DFT results

formula & functional & Ta-Br distance (reacting bond in the first reactant) [Å] & Ta-Br Mayer bond order (reacting bond in the first reactant) & Hirshfeld charge on the Ta in the first reactant [e] & Al-C distance (reacting bond in the second reactant) [Å] & Al-C Mayer bond order (reacting bond in the second reactant) & Hirshfeld charge on the Al in the second reactant [e] \\
\hline
homogeneous gas reaction in which Ta(CH$_3$)$_2$Br$_3$ and Al(CH$_3$)$_3$ swap ligands to yield Ta(CH$_3$)$_3$Br$_2$ and Al(CH$_3$)$_2$Br & ωB97X-D3(BJ) & 2.47 & 1.11 & 0.59 & 1.96 & 1.05 & 0.59 \\